First-principles data

Al4AsSb3 [I-42m], neutral As vacancy, 32-atom cell | r2SCAN+rVV10 (remark: doubtful) | net spin magnetisation per cell: 0.333 Bohr magnetons | maximum local spin moment: 0.052 Bohr magnetons
rhombohedral B2 Ba1 O6 V1 [No. 148], germanium substituting for boron (Ge_B), 1 in 8 | r2SCAN | net spin magnetisation per cell: 5 Bohr magnetons
InGa5PAs5 [P2], Cd substituting for Ga (site 2 of 3), 1 in 10 | HSE06 (remark: doubtful) | net spin magnetisation per cell: 0.000 Bohr magnetons | maximum local spin moment: 0.000 Bohr magnetons
monoclinic Ca1 Ga4 O7 [No. 15], carbon substituting for oxygen (C_O) (site 2 of 4), 7.14% C | r2SCAN | net spin magnetisation per cell: 2 Bohr magnetons
K3AuSe2 [R-3c], neutral Se-on-Au antisite, 24-atom cell | rMS-RPBEl | net spin magnetisation per cell: 1.001 Bohr magnetons | maximum local spin moment: 0.214 Bohr magnetons
trigonal platinum ditelluride [No. 164], titanium substituting for platinum (Ti_Pt), 16.7% Ti | HSE06 | net spin magnetisation per cell: 0.834 Bohr magnetons | maximum local spin moment: 0.815 Bohr magnetons
rhombohedral Al3 Ga4 P3 Sb4 [No. 160], silicon substituting for phosphorus (Si_P) (site 3 of 3), 16.7% Si | r2SCAN (remark: doubtful) | net spin magnetisation per cell: 0.114 Bohr magnetons | maximum local spin moment: 0.032 Bohr magnetons
tetragonal Hf1 O8 Si1 Sn2 [No. 119], gallium substituting for silicon (Ga_Si), 1 in 4 | r2SCAN-L | net spin magnetisation per cell: 1 Bohr magnetons | maximum local spin moment: 0.077 Bohr magnetons
stannite Cu2CdGeSe4 [I-42m], Cl substituting for Se, 1 in 16 | r2SCAN | net spin magnetisation per cell: 1 Bohr magnetons | maximum local spin moment: 0.172 Bohr magnetons
trigonal Cd3 S1 Se2 [No. 156], phosphorus substituting for selenium (P_Se) (site 2 of 4), 8.33% P | r2SCAN (remark: doubtful: the moment doesn't fit the electron count, so bands are partly filled on this k-mesh) | net spin magnetisation per cell: 0.556 Bohr magnetons | maximum local spin moment: 0.103 Bohr magnetons
orthorhombic I5 In1 Pb2 [No. 69], zinc substituting for indium (Zn_In), 1 in 4 | WC | net spin magnetisation per cell: 1 Bohr magnetons | maximum local spin moment: 0.346 Bohr magnetons
monoclinic Al1 K1 S2 [No. 5], zinc substituting for aluminum (Zn_Al) (site 2 of 2), 1 in 8 | PBEsol | net spin magnetisation per cell: 0.983 Bohr magnetons | maximum local spin moment: 0.187 Bohr magnetons